First-principles data

Pt5Zn2Si in Pbam / r2SCAN / heat of formation: -0.6 eV per atom